DFT results

crystal, case, functional, remark, result
wurtzite GaN with zirconium substituted on 18.8% of cation sites and a compensating cation-vacancy concentration of 6.25% of cation sites, "zero stress, one Ga36Zr9N48 special quasirandom structure (SQS)", r2SCAN+rVV10, -, mean Bader charge on Ga atoms 1.66 e; mean Bader charge on Zr atoms 2.32 e; mean Bader charge on N atoms -1.68 e
the reaction SiH* → H* + Si* on Ru(0001) precovered with 11.8 O per nm², 1.02 nm² cell, RPBE//rev-vdW-DF2, "the barrier may be too high, as the path starts above the reactants' lowest state", "barrier height from the adsorbed reactant to the transition state 0.71 eV; reverse barrier height, E_b,rev, from products at infinite separation on the surface 0.22 eV; ΔE_TS relative to the clean surface (gas-phase reference for both) 1.62 eV"
hydroxylated (-111) face of monoclinic-phase HfO2 bearing 2.3 terminal and 2.3 bridging OH groups per square nanometer, "surface O atom (bonded to 3 Hf, and to Mo of the adsorbate; 1.1 Å below the adsorbate-free surface's top heavy atom) beside the adsorbed product of the step O-H* + MoF6 → O-MoF5* + HF, surface coverage 0.76 nm⁻²", PBEsol ΔSCF on r2SCAN+rVV10 geometries, "its lab check passed, but had no case like this; the product may have lower forms", "O 1s binding energy (referenced to the vacuum level of the adsorbate-free surface, calibrated to one measured line) 535.92 eV; O 1s CLS relative to the substrate component 0.57 eV"
Si(110) with a monolayer of H (one on each outermost Si atom), "etch step (*Si)SiF3 + HF(g) + H2O(g) → *SiH + H2O(g) + SiF4(g) (HF breaking the last Si-Si back bond, with H2O as the proton's relay; once the site has reacted with 2 HF), simulation cell of 1.25 nm²", r2SCAN+rVV10, may include the relief of strain in an etched pit, length of the newly formed Si–H bond in the product 1.49 angstrom